We ran GGA-PBEsol on wurtzite GaN with hafnium substituted on 12.5% of cation sites and a compensating cation-vacancy concentration of 4.17% of cation sites (stress-free, one quasi-random Ga40Hf6N48 cell) (remark: not checked against measurements) and found that its stiffened longitudinal acoustic velocity along c is 6.55 km/s.
When Si on Hf's site next to a vacancy of O in monoclinic HfO2 in P21/c (charge -2, on the O site with 3 Hf at 2.04 to 2.14 Å, atom: Si with 2 O at 1.76 to 1.79 Å and 1 Hf at 2.81 Å, part of the defect) is calculated with PBEsol ΔSCF on r2SCAN geometries (remark: such values missed their lab check; the frozen core may make Si's shifts 10 to 20% too large), the Si 2p XPS chemical shift vs. Si on the Hf site (q = 0) is -3.80 eV.
When an O atom (bonded to 1 In and 3 Zn at 1.98 to 2.15 Å) in amorphous indium zinc oxide with an atomic In:Zn ratio of 1:1 (defect-free, quenched sample 2) is calculated with HSE06 on r2SCAN geometries (remark: such values missed their lab check; a learned potential made the glass), the NQCC C_Q for ¹⁷O is 2.07 MHz.
We ran r²SCAN on interstitial F next to interstitial H in InGaZnO4 in P2/m (Ga and Zn ordered in rows, charge 0, C1 symmetry, atom: the defect's F, with 1 Ga, 1 H, 2 Zn and 3 O as neighbours) and found that its highest local vibrational mode (LVM) frequency with only this atom allowed to move is 548 1/cm, its ν̃_E (intermediate-stiffness axis, all other atoms fixed) is 482 1/cm and its lowest principal Einstein frequency of the atom with the rest of the lattice held fixed is 132 1/cm.
When a Si dangling bond (backed by two Ge and one Si) with Sb in place of the Si near the interface of HfO2/SiO2 on Si0.75Ge0.25(001) strained to Si (0.6 Å into the Si0.75Ge0.25 from interface 4, the lower (001) face of Si0.75Ge0.25 against SiO2) is calculated with HSE (remark: one site in one model; not checked against measurements), the passivation reaction energy (negative if exothermic) exchanging atoms with rhombohedral Sb and Si (Fermi level at mid-gap of Si0.75Ge0.25) is -1.05 eV.
When the reaction B-C + NH3 → B-NH2 + H-C of one molecule with one B-C bond in H-containing amorphous SiBCN (8 at.% H, simulated as Si28B24N54C8H10) (at one 1.64 Å bond picked for a low transition state and for a low product, with the attacked B bonded to 1 N and 2 C, and the leaving C to 2 B and 2 Si at angles of 91°, 117° and 121° to the bond) is calculated with r2SCAN+rVV10 (remark: this method missed its lab check on reaction energies; the glass is a bond-switching model; this glass's gap and easiest reactions may be those of defects), the reaction energy ΔE referenced to the isolated molecule and the bare glass, negative if favorable is -2.08 eV.
When a T-phase (P42/nmc) Hf0.5Zr0.5O2 (101) film with 5 layers of metal ions and vacuum on both sides (indexed on a 3.6 × 3.6 × 5.2 Å cell, Hf and Zr in alternate planes, with 1 HF taken up on each face per 45 Å² cell) is calculated with r2SCAN+rVV10 (remark: not checked against measurements; sensitive to the arrangement of H), the ECN of cation layer 1 from the higher-vacuum-level face is 5.9, the ECN of cation layer 2 from the higher-vacuum-level face is 6.8, the ECN of cation layer 3 from the higher-vacuum-level face is 6.8, the ECN of cation layer 4 from the higher-vacuum-level face is 6.8 and the ECN of cation layer 5 from the higher-vacuum-level face is 5.9.
When the gas-phase dissociative ionization e⁻ + AsHPh → AsPh⁺ + H + 2 e⁻ is calculated with r2SCAN-D4//ωB97X-D3(BJ) (remark: not checked against measurements), the 0 K thermochemical threshold energy is 10.64 eV.
When the reaction O-H* + Ru(cymene)(chd) → O-Ru(cymene)(chd·H)* (Ru(cymene)(chd) = (1,3-cyclohexadiene)(p-cymene)ruthenium) on β-Si3N4(0001) with 6.0 OH/nm² and 6.0 NH/nm² (1.50 nm² cell) is calculated with r2SCAN+rVV10 (remark: this method missed its lab check on barriers; a lower path may exist; the slab has a lower form), the barrier height measured from the adsorbed state is 1.56 eV and the ΔE_TS (vs. separated reactants) is 0.68 eV.
When single manganese adatom on suspended monolayer GaS without defects is calculated with RPBE on r2SCAN+rVV10 geometries (remark: not checked against measurements; a trap on the path costs more to leave; assumes that the spin changes freely), the barrier to cross the sheet from its landing position is 0.44 eV.
We ran CCSD(T)//ωB97X-D3(BJ) on the EI fragmentation InCl2(OH2) + e⁻ → [H2O]⁺ + InCl2 + 2e⁻ (gas phase) (remark: not checked against measurements) and found that its 0 K thermochemical threshold energy is 13.15 eV.
We ran r2SCAN+SOC on YNiIn in P-62m (r2SCAN structure) and found that its specific Sharvin conductance, (0001) plane is 0.618 ×10¹⁵ S/m², its specific Sharvin conductance, (10-10) plane is 0.390 ×10¹⁵ S/m², its specific Sharvin conductance, (11-20) plane is 0.396 ×10¹⁵ S/m² and its specific Sharvin conductance, (10-11) plane is 0.628 ×10¹⁵ S/m².
We ran LAK on r2SCAN geometries on an O atom (bonded to 1 In and 2 Zn; to 2 In and 2 Zn without the defect; 2.72 Å from the defect) at interstitial H (charge -1; as a hydroxyl; nearest metals Zn at 2.4 Å, Zn at 2.4 Å, In at 2.5 Å, In at 2.6 Å and Zn at 3.4 Å) in amorphous indium zinc oxide with an atomic In:Zn ratio of 1:3 (remark: such values missed their lab check; a learned potential made the glass; it may ionize in a larger cell; metals trap two of the electrons, and in HSE06 such forms are almost never as stable as charge +1) and found that its NQCC C_Q for ¹⁷O is -2.23 MHz.
When the TiCl(OH)⁺ + OH dissociation channel of isolated TiCl(OH)2⁺ is calculated with ωB97M-V//ωB97X-D3(BJ) (remark: not checked against measurements), the energy change on dissociation at 0 K is 4.31 eV.
When a Zn atom (bonded to 4 O; 3.88 Å from the defect) at an O vacancy (charge +2; the missing O was bonded to 3 In and 1 Ga; nearest metals In at 2.3 Å, In at 2.3 Å, Ga at 2.5 Å, In at 2.6 Å and In at 3.4 Å) in amorphous multicomponent oxide with In, Ga and Zn cations in a mole ratio of 5:1:3 is calculated with LAK on r2SCAN geometries (remark: such values missed their lab check; a learned potential made the glass; the sign means little, as η is near 1), the ⁶⁷Zn quadrupole coupling constant (C_Q) is -12.3 MHz.
We ran r2SCAN+rVV10 on rev-vdW-DF2 geometries on an ordered monolayer of the alkyne C12H5F17 (Si-H* + R-C≡CH → Si-CH=CHR*, R = 1H,1H,2H,2H-perfluorodecyl) on Si(111), with one H on each top Si atom (remark: this kind of calculation missed its lab check) and found that its molecular areal density of lowest energy per molecule (candidates 2.23, 2.61 and 3.13) is 3.13 molecules/nm².
We ran RPBE at r2SCAN's lattice on the Ga-H pair (Ga_Al–H_i) in alpha-alumina (charge +1, C1 symmetry, local vibrational mode: the 3rd highest of 3, a bend or wag of H across its bond to O) (remark: may lie within the host's longitudinal optical band) and found that its ν_harm is 910 1/cm.
We ran transition-state theory on RPBE with PBEsol's prefactor on Ti adatom on Ti(1 ML)/Ta(110), pseudomorphic (remark: not checked against measurements; functionals disagree on its spin; the added element's arrangement is assumed; only a scale, as the barrier is under 3 kT) and found that its Γ_hop per path in the easiest direction at 25 °C is 4e+11 s⁻¹, its Γ_hop per path in the easiest direction at 100 °C is 5.8e+11 s⁻¹, its Γ_hop per path in the easiest direction at 250 °C is 8.9e+11 s⁻¹ and its Γ_hop per path in the easiest direction at 400 °C is 1.1e+12 s⁻¹.
When the transition state of the gas-phase oxidative addition Ir(acac)(CO)2 + HCl → IrH(acac)Cl(CO)2 (singlet path; acac: acetylacetonate) is calculated with ωB97X-D3(BJ), the distance between the Cl and H atoms of the bond being broken is 1.72 Å, the Mayer bond order of the scissile chlorine–hydrogen bond is 0.36, the r_Ir–Cl (forming bond) is 2.61 Å, the MBO of the forming Ir–Cl bond is 0.45, the r_Ir–H (forming bond) is 1.62 Å and the MBO of the forming Ir–H bond is 0.60.
When gaseous HiPr-amd (name: N,N'-diisopropylacetamidine) is calculated with binary-encounter-Bethe (BEB) theory on Hartree-Fock orbitals with an ωB97M-V threshold (remark: not checked against measurements), the electron energy at which the ionization cross section peaks is 77 eV.
We ran optB88-vdW//rev-vdW-DF2 on the reaction Co(tmeda)Cl2(g) + 6 SiHCl3(g) → CoSi(s) + tmeda(g) + 5 SiCl4(g) + 3 H2(g) (tmeda: tetramethylethylenediamine) (remark: this method missed its lab check, putting depositions too far uphill) and found that its reaction energy from total electronic energies is -1.57 eV, its ΔG at 200 °C with each gas at 1 bar is -2.36 eV, its ΔG at 300 °C with each gas at 1 bar is -2.48 eV and its ΔG at 400 °C with each gas at 1 bar is -2.60 eV.
We ran RPBE on rescaled r2SCAN geometries on B in an interstitial position in RhSi (rhodium silicide) in Pnma (under 1 bar each of B2H6 and H2, if no compound forms) (remark: not checked against measurements) and found that its log10 of the boron solubility (atoms per host atom) at 100 °C is -12.4 and its log10 of the boron solubility (atoms per host atom) at 400 °C is -4.6.
We ran HSE06 ΔSCF on r2SCAN geometries on an O atom (neighbours Ga at 1.93 Å (which has 3 O), Ga at 1.93 Å (6 O), In at 2.19 Å (6 O); 3.29 Å from the defect) at an O vacancy holding one H (charge -1; as H on metal; the missing O was bonded to 3 In and 1 Ga; nearest metals Ga at 1.7 Å, In at 1.8 Å, In at 2.5 Å, Ga at 3.6 Å and Ga at 3.7 Å) in amorphous indium gallium oxide with an atomic In:Ga ratio of 1:1 (remark: not checked against measurements; a learned potential made the glass; metals trap two of the electrons, and in HSE06 such forms are almost never as stable as charge +1; without the cell's charged background, about 0.2 eV higher per unit of positive charge) and found that its O 1s binding energy relative to the average for oxygen in the defect-free film is -0.69 eV.
We ran CCSD(T)//ωB97X-D3(BJ) on the gas-phase electron–CHClI collision process yielding the CHCl⁺ fragment ion, a neutral I atom and 2 free electrons (remark: not checked against measurements) and found that its 0 K thermochemical threshold energy is 11.44 eV.